First-principles data

Li2NbBiO6 [R-3], (11-20) surface, 5.2 Å film by PBEsol -> ionization energy 6.76 eV
diyttrium carbide electride (11-20) [R-3m], 9.0 Å thick film by PBE -> mean density of states in a window of roughly ±0.2 eV centred on E_F 1.008 states/eV per atom
HfZrSe2Te2 [P-3m1], Nb substituting for Hf, 1 in 4 by r²SCAN+D3(BJ) -> substitutional energy 1.52 eV
HfTi2N3 [I4/mmm] by PET-MAD-S 1.6 (machine-learned potential) -> Hill shear modulus 146.9 GPa, E_VRH 365.8 GPa, elastic tensor component C11 443.1 GPa, elastic tensor component C12 206.8 GPa, elastic tensor component C13 96.36 GPa, elastic tensor component C33 473.8 GPa
ordered Sc0.8Al0.2N (100) [C2/m], 9.1 Å thick film by PBE -> mean nearest-neighbour (NN) spacing 2.048 Å, slab thickness between the outermost nuclei 7.742 Å, minimum distance between any two atoms 1.886 Å
TaSi5Ge6 [P-4m2], neutral Ta self-interstitial, 24-atom cell, chemical potentials of the pure elements by LDA (remark: doubtful: it includes the strain energy of another functional's geometry) -> defect formation energy -0.65 eV
Cs2MoTlF6 (110) [Fm-3m], 6.8 Å thick film by PBE -> electron affinity χ 1.77 eV
TiHfCN [R3m] by r2SCAN -> cell parameter a 3.143 Å, c 15.37 Å
PdTeSe [P3m1], P substituting for Se, doped with 16.7% phosphorus by PBEsol -> cell parameter a 3.890 Å, c 4.833 Å, average distance from the dopant site to its 3 nearest neighbors 2.443 Å, ΔV/V (per-atom volumes) -1.710 %
W2CTa [R-3m], Bi substituting for Ta, 1 in 7 by PBEsol -> substitutional energy 1.63 eV
HfMoSi (010) [Pnma], 6.9 Å thick film by PBEsol -> mean nearest-neighbour (NN) spacing 2.554 Å, slab thickness between the outermost nuclei 5.461 Å, minimum distance between any two atoms 2.482 Å
ordered LiScTe0.5Se1.5 [R3m] by PET-OMat-S+D3(BJ) (machine-learned potential) (remark: doubtful: the cell and its end members may not have kept one structure) -> E_mix (ref. LiScTe2 and LiScSe2, both R3m) 6.523 meV per atom